Formula  Space group  Functional  Remark  Result
BiSc3(BO3)4  R32  HSE06  -  calculated E$_{g}$ 5.2 eV
rubidium auride oxide  Pnma  r2SCAN  -  ΔE$_{f}$ -0.8 eV/atom
GeSi$_{3}$O$_{7}$  P3$_{2}$  HSE06  -  net spin moment 0.0 Bohr magnetons per atom
Th$_{2}$NiN$_{3}$(001)  Immm  r2SCAN  on (001), next to N and Th  DFT-r2SCAN reaction barrier for H$_{2}$ dissociation starting from the free molecule and clean surface 0.15 eV; r2SCAN transition-state energy for H$_{2}$ dissociation 0.15 eV; adsorption energy ΔE$_{ads}$ of H$_{2}$ dissociated into neighboring fragments, calculated with r2SCAN -0.35 eV
Ti$_{12}$Zn$_{8}$N$_{9}$  P-1  r2SCAN  -  net spin moment 0.0 Bohr magnetons per atom
ZrTaC2  Fd-3m  r2SCAN  -  net spin moment 0.0 Bohr magnetons per atom
Ca$_{9}$Sb$_{2}$B$_{3}$O$_{9}$As  P6$_{3}$/mcm  r2SCAN  -  ΔE$_{f}$ -2.6 eV/atom
Pt$_{2}$Ir$_{6}$B$_{8}$IBr$_{2}$(001)  P-1  the study of adsorption in HSE06+D4 (starting from r²SCAN's structures)  -  E$_{ads}$(H) from HSE06+D4 -0.41 eV
WHf$_{3}$C$_{4}$  R-3m  r2SCAN  -  shear elastic modulus 210 GPa; Young's modulus 503 GPa
BeMgSi$_{2}$N$_{4}$  Pc  r²SCAN+rVV10  -  bulk elastic modulus 202 GPa
BiSc$_{4}$Sb$_{3}$  Pm-3m  r²SCAN+rVV10  -  net spin moment 0.0 Bohr magnetons per atom
Zn$_{8}$P$_{12}$ON$_{24}$  P-43m  r2SCAN  -  net spin moment 0.0 Bohr magnetons per atom
silver tetraiodobismuthate  P4$_{1}$22  r²SCAN+rVV10  -  bulk elastic modulus 16 GPa
zirconium monotelluride(0001)  R-3m  r2SCAN  -  surface energy 0.1 J/m^2
WZr$_{15}$O$_{9}$N$_{16}$  R3  r2SCAN  -  ΔE$_{f}$ -2.3 eV/atom
Ta5Si8  P4/mbm  r2SCAN  -  ρ$_{calc}$ 9.21 g/cc; cohesive energy 6.17 eV/atom; DOS at the Fermi level 0.272 per eV per atom